DFT results

Q: What does PBE0-D3(BJ) give for the gas-phase reaction GaMe3(CO) → GaMe3 + CO?
A: The d(Ga-C) to the leaving ligand in the reactant is 2.413 angstrom, the Σ(Wiberg-Mayer bond orders) to the leaving ligand is 0.38, the relaxed force constant (1/compliance constant) of the scissile bond is 10 N/m, the QTAIM charge of the leaving ligand in the reactant is 0.02 e and the non-ZPE-corrected dissociation energy to fragments in their unrelaxed geometries is 27 kJ/mol.

Task: estimate the PBE0-D3(BJ) result for the gas-phase reaction Ga(nPr)Cl2 → GaCl2 + nPr.
Answer: d(Ga-C) to the leaving ligand in the reactant 1.945 angstrom, Σ(Wiberg-Mayer bond orders) to the leaving ligand 0.88, relaxed force constant (1/compliance constant) of the scissile bond 234 N/m, QTAIM charge of the leaving ligand in the reactant -0.27 e and non-ZPE-corrected dissociation energy to fragments in their unrelaxed geometries 334 kJ/mol

Task: estimate the PBE0-D3(BJ) result for the gas-phase reaction GaBr3(C2H4) → GaBr3 + C2H4 (remark: a ligand is only loosely held).
Answer: d(Ga-C) to the leaving ligand in the reactant 2.601 angstrom, Σ(Wiberg-Mayer bond orders) to the leaving ligand 0.30, QTAIM charge of the leaving ligand in the reactant 0.12 e and non-ZPE-corrected dissociation energy to fragments in their unrelaxed geometries 66 kJ/mol

Task: estimate the PBE0-D3(BJ) result for the gas-phase reaction GaMe2(iPr) → GaMe2 + iPr.
Answer: d(Ga-C) to the leaving ligand in the reactant 1.983 angstrom, Σ(Wiberg-Mayer bond orders) to the leaving ligand 0.83, relaxed force constant (1/compliance constant) of the scissile bond 211 N/m, QTAIM charge of the leaving ligand in the reactant -0.42 e and non-ZPE-corrected dissociation energy to fragments in their unrelaxed geometries 315 kJ/mol

Q: What does PBE0-D3(BJ) give for the gas-phase reaction Ga(tBu)Cl2 → GaCl2 + tBu?
A: The d(Ga-C) to the leaving ligand in the reactant is 1.971 angstrom, the Σ(Wiberg-Mayer bond orders) to the leaving ligand is 0.81, the relaxed force constant (1/compliance constant) of the scissile bond is 210 N/m, the QTAIM charge of the leaving ligand in the reactant is -0.24 e and the non-ZPE-corrected dissociation energy to fragments in their unrelaxed geometries is 298 kJ/mol.

Q: What does PBE0-D3(BJ) give for the gas-phase reaction GaMe(NH2)2 → Ga(NH2)2 + Me (remark: a structure keeps a stray imaginary mode)?
A: The d(Ga-C) to the leaving ligand in the reactant is 1.943 angstrom, the Σ(Wiberg-Mayer bond orders) to the leaving ligand is 0.89, the relaxed force constant (1/compliance constant) of the scissile bond is 247 N/m, the QTAIM charge of the leaving ligand in the reactant is -0.40 e and the non-ZPE-corrected dissociation energy to fragments in their unrelaxed geometries is 372 kJ/mol.